DFT results

We ran ωB97M-V//r2SCAN+rVV10 with a CCSD(T) cluster correction on the reaction OH* + EtOH → OEt* + H2O (EtOH = ethanol) on methylated amorphous SiO₂ with 2.8 Si-CH₃/nm² and 1.4 OH/nm² (model of SiOCH) (A = 1.45 nm² per cell) (remark: r2SCAN+rVV10 missed its lab check on barriers; one patch of a glass that a learned potential made; the slab may have a lower form) and found that its energy of the transition state with respect to the separated reactants is 0.63 eV.
We ran rev-vdW-DF2//r2SCAN+rVV10 on the reaction HfCl4 → HfCl3* + Cl* at a full inhibitor layer of 3-hexyne (bound by hexyne → C6H9* + ½ H2; 3.3 per nm²), less one molecule per cell, on bare Mo(110) slab (A = 1.54 nm² per cell) (remark: not checked against measurements; the top may be a constrained point on the way into the layer) and found that its energy of the transition state with respect to the separated reactants is -0.12 eV and its increase in TS energy caused by the inhibitor, relative to the uninhibited surface, each at its best site is 2.72 eV.
We ran r2SCAN+rVV10 on the reaction N-H* + HfCp(OMe)3 → N-Hf(C5H5)(OMe)2* + MeOH (HfCp(OMe)3 = (cyclopentadienyl)trimethoxohafnium) at a full inhibitor layer of acetylacetone (enol) (bound by Hacac + NH2* → C5H7O2* + NH3; 3.4 per nm²), less one molecule per cell, on amorphous Si3N4 with 4.3 NH2 and 4.3 NH per nm² (1.16 nm² cell) (remark: not checked against measurements; its edge-sharing tetrahedra may be unusually reactive; one patch of a glass that a learned potential made; the slab has a lower form) and found that its energy of the transition state with respect to the separated reactants is 0.92 eV, its barrier height measured from the adsorbed state is 1.78 eV, its increase in TS energy caused by the inhibitor, relative to the uninhibited surface, each at its best site is 1.54 eV, its adsorbed-product state energy with respect to the isolated reactants is 0.48 eV and its ΔE_r for non-interacting reactants going to non-interacting products is 0.80 eV.
We ran optB88-vdW//r2SCAN+rVV10 on the reaction HfCl4 → HfCl3* + Cl* at a full inhibitor layer of 1,2-ethanedithiol (bound by ethanedithiol → C2H4* + 2 S* + H2; 2.0 per nm²) on bare W(110) slab (A = 1.48 nm² per cell) (remark: not checked against measurements; an unconfirmed saddle; the inhibitors move aside, over an unknown barrier) and found that its energy of the transition state with respect to the separated reactants is -0.83 eV, its barrier height measured from the adsorbed state is 0.22 eV and its increase in TS energy caused by the inhibitor, relative to the uninhibited surface, each at its best site is 1.62 eV.
We ran r2SCAN+rVV10 on the reaction O-H* + HfCp(NMe2)3 → O-Hf(C5H5)(NMe2)2* + HNMe2 (HfCp(NMe2)3 = (cyclopentadienyl)tris(dimethylamido)hafnium) at a full inhibitor layer of hexanethiol (bound by HexSH + OH* → C6H13S* + H2O; 4.2 per nm²), less one molecule per cell, on a-HfO₂ with a surface OH coverage of 6.7 per nm² (A = 1.19 nm² per cell) (remark: not checked against measurements; a surface atom is drawn up, over an unknown barrier; an unconfirmed saddle; one patch of a glass that a learned potential made) and found that its energy of the transition state with respect to the separated reactants is 1.04 eV, its barrier height measured from the adsorbed state is 1.94 eV and its increase in TS energy caused by the inhibitor, relative to the uninhibited surface, each at its best site is 2.77 eV.
We ran optB88-vdW//r2SCAN+rVV10 on the reaction HfCl4 → HfCl3* + Cl* at a full inhibitor layer of 2,2,6,6-tetramethyl-3,5-heptanedione (enol) (bound by Hthd → C11H19O2* + ½ H2; 1.9 per nm²), less one molecule per cell, on bare Ru(0001) slab (A = 1.57 nm² per cell) (remark: not checked against measurements) and found that its energy of the transition state with respect to the separated reactants is -2.50 eV, its barrier height measured from the adsorbed state is 0.11 eV, its increase in TS energy caused by the inhibitor, relative to the uninhibited surface, each at its best site is -0.26 eV and its adsorbed-product state energy with respect to the isolated reactants is -2.61 eV.
When the reaction O-H* + MoO2Cl2 → O-MoO2Cl* + HCl at a full inhibitor layer of butylphosphonic acid (bound by BuPO3H2 + OH* → PC4H10O3* + H2O; 5.4 per nm²) on a-Al₂O₃ with a surface OH coverage of 7.2 per nm² (A = 1.11 nm² per cell) is calculated with HSE06-D3(BJ)//r2SCAN+rVV10 (remark: not checked against measurements; from a constrained structure, not a true saddle; one patch of a glass that a learned potential made; the reference layer relaxed to a lower form; the slab has a lower form), the energy of the transition state with respect to the separated reactants is 5.19 eV and the barrier height measured from the adsorbed state is 5.65 eV.